Simulation summary

With r2SCAN+rVV10, we obtain for FNO adsorbed on α-cristobalite SiO2(101) with 4.9 single silanols per nm² (coverage 0.61 per nm², intact) a shortest hydrogen bond (O-H···F, from the surface's H to the acceptor) of 1.73 Å, a largest change in F-N bond length on adsorption of 0.178 Å and a largest change in N-O bond length on adsorption of -0.024 Å.